DFT results

Calculations on RhCo (P-6m2) (+2% biaxial strain in the (0001) plane, other dimensions held) with PET-OMat-S (machine-learned potential) yield a strain energy of 12.05 meV/atom and a direction-averaged in-plane stress σ<sub>ip</sub> (positive for tension) of 7.521 GPa.
With PET-OMat-S (machine-learned potential), we obtain for CdLiBi (No. 129) a ΔE<sub>f</sub> of -0.21 eV per atom.